Simulation summary

Pb8S3Se4Te (R3m) / PET-MAD-S 1.6 (machine-learned potential) / energy of formation: -0.66 eV/atom
RbMgTlF4 (I4mm), -2.4% biaxial strain in the (001) plane / DFT-r2SCAN / lowest optical phonon at the zone centre (negative if imaginary): 56.48 cm⁻¹ / mean electronic relative permittivity: 2.674 / long-wavelength refractive index (mean over directions): 1.635 / birefringence (extraordinary less ordinary index): -0.066